Calculated properties

cubic boron nitride, S_N–V_B, charge +1, spin 1/2, about Cs symmetry, nucleus: S with 3 B at 1.88 to 1.89 Å, part of the defect, 2.37 Å from the atom with the most spin; PBEsol on HSE06 geometries (remark: may be spin-contaminated; the isotropic part lacks core polarization); isotropic ³³S hyperfine coupling a: 36.2 MHz; axial ³³S hyperfine coupling b (A∥ = a + 2b): 6.89 MHz